compound & symmetry & case & functional & remark & A_iso(¹⁷⁷Hf) [MHz] & dipolar ¹⁷⁷Hf hyperfine coupling constant T (A∥ = a_iso + 2T) [MHz] \\
\hline
polar orthorhombic hafnium dioxide & No. 29 & nitrogen–scandium defect pair (N_{O}–Sc_{Hf}), charge +1, spin 1/2, on the O site with 3 Hf at a mean 2.10 Å, about C1 symmetry, nucleus: Hf with 7 O at 2.05 to 2.41 Å, 3.22 Å from the atom with the most spin & DD-PBE0 on HSE06 geometries & the electron may be partly the host's own; the isotropic part lacks core polarization & 19.2 & 1.98 \\